Calculations on one impact of a neutral 50 eV Ar atom on fluorinated monoclinic HfO2(-111), with 18.3 F per nm² (incident along the normal, on a line that passes 1.88 Å from F 1.8 Å above the top and 1.18 Å from F 1.2 Å above the top, slab at 0 K, at the moment of the greatest force on the projectile) with r2SCAN (remark: not checked against measurements; one trajectory, not a mean) yield a potential energy relative to the slab at rest and the projectile at infinity of 18.67 eV.

With r2SCAN, we obtain for an O atom (bonded to 1 Ga and 2 Zn; 2.95 Å from the defect) at an O vacancy holding two H (charge +2; as one H on metal and a hydroxyl; the missing O was bonded to 4 Zn; nearest metals Zn at 1.9 Å, Zn at 2.0 Å, Zn at 2.4 Å, Zn at 2.7 Å and Zn at 3.5 Å) in amorphous gallium-zinc oxide (1:5 Ga:Zn) (remark: such values missed their lab check; a learned potential made the glass) a C_Q(¹⁷O) of 5.64 MHz and a quadrupole asymmetry parameter η of 0.35.

Calculations on gaseous Te(tBu)Cl (name: (tert-butyl)chlorotellurium) with G0W0@ωB97X-D3(BJ)//ωB97X-D3(BJ) (remark: not checked against measurements) yield a negative of the energy of occupied level 14 relative to vacuum, counted from the highest, degenerate levels grouped of 24.9 eV and a negative of the energy of occupied level 15 relative to vacuum, counted from the highest, degenerate levels grouped of 25.8 eV.

With r2SCAN, we obtain for the polar Pca2₁ phase of HfO2 with 6.25 cat.% Y and compensating vacancies on 1.56% of O sites (epitaxial constraint: polar phase (001), biaxial strain -3%, orientation of lowest energy for this phase, 1 SQS, Hf30Y2O63) (remark: not checked against measurements) a shortest lattice parameter of the pseudocubic cell of 4.894 Å, a second-longest pseudocubic lattice parameter of 5.103 Å and a longest pseudocubic lattice parameter of 5.320 Å.

Calculations on fluorine substituting for selenium in a free-standing black-phosphorus-like puckered SnSe monolayer with HSE06 yield a preferred charge state when the Fermi level lies at the middle of the band gap of 1 e, a stable charge state, max. of 1 e and a most negative thermodynamically stable charge of -1 e.

Calculations on the etch step (*O)3SiF + H2O(g) → (*O)2SiF(OH) + *OH (H2O breaking the Si-O back bond; biaxially strained by +2%) on α-cristobalite SiO2(101) surface with 4.9 single silanols/nm² (1.70 nm² slab model) with HSE06-D3(BJ)//r²SCAN+rVV10 yield a calculated band gap of the thin slab before the reaction step, including surface states of 7.63 eV, a pre-reaction highest occupied energy level of the slab with respect to vacuum of -9.05 eV, a pre-reaction lowest unoccupied energy level of the slab with respect to vacuum of -1.42 eV, a calculated HOMO–LUMO gap of the thin slab at the transition state, including surface states of 7.42 eV and a calculated bandgap of the thin slab with surface states in the adsorbed-product configuration of 7.40 eV.

With LC-ωPBE-D3(BJ)/SMD//B3LYP-D4, we obtain for the aqueous cleavage of the B-O bond of B(OH)2-OSi(OH)3 (a cluster model of borosilicate glass) by HF2⁻ (1 further explicit water, etchant at 1 mol/L, associative path) (remark: this method missed its lab check; with so few waters the separated reactants lie too high, so the etchant seems too reactive) a ΔG of the reactant complex vs. separated reactants (25 °C) of 6.7 kJ mol⁻¹, a G_rel of the B–F bond-forming, H-transfer transition state TS1 (25 °C, zero at separated reactants) of 40.5 kJ mol⁻¹, a Gibbs energy of the addition intermediate at 25 °C measured from the isolated reactants of 3.7 kJ mol⁻¹, a ΔG(separated reactants → TS2) for B–O bond cleavage with transfer of hydrogen at 25 °C of 54.2 kJ mol⁻¹ and a G_rel of the product complex (25 °C, reference: infinitely separated reactants) of -13.1 kJ mol⁻¹.

Calculations on a Ga atom (bonded to 5 O; 3.89 Å from the defect) at an O vacancy holding two H (charge 0; as two H on metals; the missing O was bonded to 2 Ga and 1 Zn; nearest metals Ga at 1.8 Å, Ga at 1.9 Å, Zn at 2.4 Å, Zn at 2.6 Å and Ga at 3.4 Å) in amorphous gallium-zinc oxide (1:1 Ga:Zn) with r2SCAN (remark: not checked against measurements; a learned potential made the glass; includes a lasting rearrangement of the glass; with the core hole its sign may differ) yield a ΔE_B(Ga 1s, initial state) with respect to the pristine-film Ga average of -0.08 eV and an initial-state chemical shift of the Ga 1s XPS binding energy from the same atom's defect-free value of 0.01 eV.

With HSE06 on r²SCAN geometries, we obtain for a Zn atom (bonded to 4 O; 2.46 Å from the defect) at an O vacancy holding two H (charge +2; as one H on metal and a hydroxyl; the missing O was bonded to 2 Ga and 2 Zn; nearest metals Ga at 1.7 Å, Ga at 2.3 Å, Zn at 2.4 Å, Zn at 2.5 Å and Ga at 3.5 Å) in amorphous Ga-Zn oxide (Ga:Zn = 2:1) (remark: such values missed their lab check; a learned potential made the glass) a ⁶⁷Zn NQCC (C_Q) of 48.4 MHz.

With RPBE, we obtain for an O vacancy near the interface of HfO2/SiO2 on Si0.75Ge0.25(001) strained to Si (0.7 Å into the amorphous SiO2 from interface 1, the upper (001) face of Si0.75Ge0.25 against SiO2, total charge 0, reaction: Si-Si + HF → Si-F + H-Si) (remark: one path at one site in one model; the products have a lower arrangement; not checked against measurements) a final-state energy on the reaction path, measured from the unreacted neutral site and isolated HF of -1.18 eV.

With rev-vdW-DF2, we obtain for adsorbed Sn atom (Sn_ad) on free-standing monolayer 1T-HfS2 (remark: a carrier spreads over the cell; such values missed their lab check) a (+/2+) charge transition level above the VBM of 0.60 eV, a (+/2+) charge transition level below the CBM of 0.63 eV, a defect level ε(+2/+1) with respect to the vacuum level of -5.92 eV, a (0/+) charge transition level above the VBM of 0.96 eV, a (0/+) charge transition level below the CBM of 0.26 eV and a defect level ε(+1/0) with respect to the vacuum level of -5.56 eV.

With PBE0-D3(BJ)/SMD//B3LYP-D4, we obtain for HF2⁻-induced rupture of the Si–C bond of Si(OH)3-CH2Si(OH)3 (a molecular model of SiC or SiCO) in aqueous media (1 M etchant, 3 more waters treated explicitly, associative channel) (remark: this method missed its lab check) a ΔG of the reactant complex vs. separated reactants (25 °C) of 0.7 kJ mol⁻¹, a free energy of the Si–F bond-forming transition state TS1 relative to the isolated reactants at 25 °C of 54.4 kJ mol⁻¹, a Gibbs energy of the addition intermediate at 25 °C measured from the isolated reactants of 32.1 kJ mol⁻¹, a relative free energy of TS2 at 25 °C (Si-C cleavage and H transfer, separated reactants taken as zero) of 133.6 kJ mol⁻¹ and a G_rel of the product complex (25 °C, reference: infinitely separated reactants) of -91.1 kJ mol⁻¹.

Calculations on the antipolar Pbca phase of HfO2 with Nd substituted on 6.25% of the cation sites and 1.56% of the O sites vacant for charge compensation (epitaxial constraint: polar phase (001), biaxial strain 0%, orientation of lowest energy for this phase, 1 SQS, Hf30Nd2O63) with LDA (remark: not checked against measurements) yield a shortest lattice parameter of the pseudocubic cell of 5.000 Å, a second-longest pseudocubic lattice parameter of 5.032 Å and a longest pseudocubic lattice parameter of 5.206 Å.

Calculations on an O atom (neighbours Ga at 1.93 Å (which has 5 O), In at 2.02 Å (4 O), In at 2.11 Å (5 O); 3.42 Å from the defect) at interstitial H (charge -1; as H on metal; nearest metals In at 1.8 Å, In at 2.0 Å, Ga at 2.8 Å, Ga at 2.8 Å and In at 3.2 Å) in amorphous indium-gallium oxide (1:5 In:Ga) with r²SCAN ΔSCF (remark: not checked against measurements; a learned potential made the glass; usually not the lowest form at this charge; includes a lasting rearrangement of the glass; without the cell's charged background, about 0.2 eV higher per unit of positive charge) yield an O 1s core-level shift (CLS) from the mean O binding energy in the pristine film of -0.59 eV.

Calculations on a nitrogen–scandium defect pair (N_{i}–Sc_{Ga}) in wurtzite gallium nitride (most stable geometry for each charge state) with HSE06 (remark: not checked against measurements) yield an Ω_rel for q = +1 with E_F at the valence-band maximum of 17.4 Å³, a V_rel (q = +1, E_F = CBM) of 23.5 Å³, a ∂E^f/∂ε_biax, (001) plane, tensile ε > 0, q = +1, E_F = VBM of -477 meV/%, a dE_f/dε for uniaxial stress ∥ [100] (ε > 0 in tension, q = +1, E_F = E_VBM, min. over orientations) of -192 meV/% and an upper limit over orientations of the formation energy vs. tensile strain slope, uniaxial stress along [100], charge +1, Fermi energy at the valence band edge of -103 meV/%.

With r²SCAN on r²SCAN+rVV10 geometries, we obtain for a C atom (in C4H10AlO; bonded to 3 H and C; one of 2 alike) of the adsorbed product of the step O-H* + AlMe2(OiPr) → O-AlMe(OiPr)* + CH4 on hydroxylated α-Al2O3(0001), with 15.3 bridging OH per nm² (coverage 0.73 per nm²) (remark: the product may have lower forms) a peak-to-peak variation of the initial-state carbon 1s shift among like atoms of 0.20 eV.